Calculated properties

## isolated neutral Na–Zn atom pair, lowest-energy spin-unrestricted solution found
scalar-relativistic LDA results
remark: unlike r2SCAN's
net number of unpaired spins (0.8 Å apart): 1

## isolated neutral Rb–Zr atom pair, lowest-energy spin-unrestricted solution found
scalar-relativistic r²SCAN results
net number of unpaired spins (0.7 Å apart): 3
net number of unpaired spins (0.8 Å apart): 3
net number of unpaired spins (0.9 Å apart): 3
net number of unpaired spins (1 Å apart): 3
net number of unpaired spins (1.1 Å apart): 1
net number of unpaired spins (1.2 Å apart): 1

## an isolated pair of neutral N and Rb atoms, lowest electronic state found, spin-unrestricted
scalar-relativistic MP2 results
remark: unlike r2SCAN's
net number of unpaired spins (1.8 Å apart): 0.00

## isolated neutral Cs–La atom pair, lowest-energy spin-unrestricted solution found
scalar-relativistic CCSD(T) results
remark: less sure, as one determinant describes the pair poorly; unlike r2SCAN's
net number of unpaired spins (2.8 Å apart): 2

## isolated neutral He–V atom pair, lowest-energy spin-unrestricted solution found
scalar-relativistic MP2 results
remark: unlike r2SCAN's
net number of unpaired spins (0.2 Å apart): 1
net number of unpaired spins (0.6 Å apart): 1

## isolated neutral P–Kr atom pair, lowest-energy spin-unrestricted solution found
scalar-relativistic r²SCAN results
net number of unpaired spins (0.2 Å apart): 1
net number of unpaired spins (0.25 Å apart): 3
net number of unpaired spins (0.3 Å apart): 3
net number of unpaired spins (0.35 Å apart): 3
net number of unpaired spins (0.4 Å apart): 3
net number of unpaired spins (0.45 Å apart): 3

## isolated neutral Sr–Rh atom pair, lowest-energy spin-unrestricted solution found
scalar-relativistic ωB97M-V results
remark: unlike r2SCAN's
net number of unpaired spins (0.4 Å apart): 3

## isolated neutral N–Nb atom pair, lowest-energy spin-unrestricted solution found
scalar-relativistic LDA results
remark: unlike r2SCAN's
net number of unpaired spins (0.5 Å apart): 0.00
net number of unpaired spins (0.8 Å apart): 2
net number of unpaired spins (0.9 Å apart): 2
net number of unpaired spins (1 Å apart): 2